Calculated properties

r2SCAN+rVV10 gives Cs3As2Cl9 [#164] an electron density-of-states effective mass of 1.8 mₑ, a 300 K effective density of conduction-band states N_C of 5.9e+19 cm⁻³, an energy separation to the next conduction band of 0.09 eV, a hole mass of 1.1 mₑ, a hole DOS effective mass of 1.4 mₑ and an effective DOS N_v (T = 300 K) of 4.1e+19 cm⁻³. r²SCAN predicts that Mg2InCr3S8 (magnesium indium chromium sulfide) [#166] has an electron density-of-states effective mass of 3.8 mₑ, a 300 K effective density of conduction-band states N_C of 1.9e+20 cm⁻³, an energy offset of the next same-spin conduction band of 0.04 eV, a hole mass of 1.9 mₑ, a hole DOS effective mass of 3.5 mₑ and an effective DOS N_v (T = 300 K) of 1.6e+20 cm⁻³. r2SCAN+U gives Ca3Mn2Si4O14 [C2/c] an electron density-of-states effective mass of 6.2 mₑ, a 300 K effective density of conduction-band states N_C of 3.8e+20 cm⁻³, an energy offset of the next same-spin conduction band of 0.00 eV, an exchange splitting between the conduction band minima of the two spin channels of 1.45 eV, a hole mass of 21 mₑ and a hole DOS effective mass of 11 mₑ. r2SCAN+rVV10 predicts that SrYAgSe3 (strontium yttrium silver selenide) [#63] has an electron density-of-states effective mass of 0.81 mₑ, a 300 K effective density of conduction-band states N_C of 1.8e+19 cm⁻³, an energy separation to the next conduction band of 0.17 eV, a hole mass of 0.81 mₑ, a hole DOS effective mass of 1.1 mₑ and an effective DOS N_v (T = 300 K) of 3e+19 cm⁻³. r²SCAN predicts that Rb2ReO4 (rubidium rhenium oxide) [#12] has an electron density-of-states effective mass of 5.9 mₑ, a 300 K effective density of conduction-band states N_C of 3.6e+20 cm⁻³, an energy offset of the next same-spin conduction band of 0.01 eV, a hole mass of 7.8 mₑ, a hole DOS effective mass of 7.1 mₑ and an effective DOS N_v (T = 300 K) of 4.8e+20 cm⁻³. r²SCAN predicts that CaSO3 [P21/c] has an electron density-of-states effective mass of 5.0 mₑ, a 300 K effective density of conduction-band states N_C of 2.8e+20 cm⁻³, an energy separation to the next conduction band of 0.10 eV, a hole mass of 4.8 mₑ, a hole DOS effective mass of 12 mₑ and an effective DOS N_v (T = 300 K) of 1e+21 cm⁻³. r²SCAN predicts that KZrVO5 (potassium zirconium vanadium oxide) [#15] has an electron density-of-states effective mass of 1.4 mₑ, a 300 K effective density of conduction-band states N_C of 4.3e+19 cm⁻³, an energy separation to the next conduction band of 0.24 eV, a hole mass of 0.87 mₑ, a hole DOS effective mass of 4.2 mₑ and an effective DOS N_v (T = 300 K) of 2.1e+20 cm⁻³. r2SCAN+rVV10 gives Al2S2BrCl [#8] an electron density-of-states effective mass of 2.1 mₑ, a 300 K effective density of conduction-band states N_C of 7.5e+19 cm⁻³, an energy separation to the next conduction band of 0.60 eV, a hole mass of 1.5 mₑ, a hole DOS effective mass of 4.4 mₑ and an effective DOS N_v (T = 300 K) of 2.3e+20 cm⁻³. r²SCAN predicts that Ag2MgTiS4 (silver magnesium titanium sulfide) [#82] has an electron density-of-states effective mass of 1.9 mₑ, a 300 K effective density of conduction-band states N_C of 6.3e+19 cm⁻³, an energy separation to the next conduction band of 0.07 eV, a hole mass of 1.3 mₑ, a hole DOS effective mass of 3.1 mₑ and an effective DOS N_v (T = 300 K) of 1.4e+20 cm⁻³. r²SCAN gives Pb2SO4F2 [#15] an electron density-of-states effective mass of 2.5 mₑ, a 300 K effective density of conduction-band states N_C of 1e+20 cm⁻³, an energy separation to the next conduction band of 0.17 eV, a hole mass of 1.2 mₑ, a hole DOS effective mass of 2.9 mₑ and an effective DOS N_v (T = 300 K) of 1.3e+20 cm⁻³. r2SCAN+rVV10 gives C14H8Br2 [#4] an electron density-of-states effective mass of 6.5 mₑ, a 300 K effective density of conduction-band states N_C of 4.2e+20 cm⁻³, an energy separation to the next conduction band of 0.00 eV, a hole mass of 5.4 mₑ, a hole DOS effective mass of 8.3 mₑ and an effective DOS N_v (T = 300 K) of 6e+20 cm⁻³. r2SCAN+rVV10 gives NaLiCeCl6 [P-31c] an electron density-of-states effective mass of 48 mₑ, a 300 K effective density of conduction-band states N_C of 8.3e+21 cm⁻³, an energy separation to the next conduction band of 0.00 eV, a hole mass of 7.7 mₑ, a hole DOS effective mass of 19 mₑ and an effective DOS N_v (T = 300 K) of 2.1e+21 cm⁻³.